Q: What does DFT (r2SCAN) give for trigonal CsRbSeO₃ [No. 164]?
A: The incompressibility is 26 GPa.

Q: What does DFT (r2SCAN) give for YMgPd2 [Fm-3m]?
A: The incompressibility is 96 GPa.